DFT results

Within r²SCAN on r²SCAN+rVV10 geometries, an O atom (bonded to H and C, and to Si of the surface) of intact adsorbed MeOH on SiO2 (amorphous, dried, strained and exposed Si, free OH: 1.4/nm²) (coverage 0.69 per nm²) (remark: one small patch, and a learned potential made the glass; the surface is metastable, as it has a lower form) is found to have a Q_Bader of O (ground state) of -1.28 e, a Bader charge on O in the core-hole state, including the charge of the hole of -0.80 e and an adsorbate Bader electron gain in the core-hole state (overstates charge transfer) of 0.15.